Calculated properties

formula	space group	functional	computed bandgap [eV]
Ga2In4As3PSb2	P1	HSE06	0.37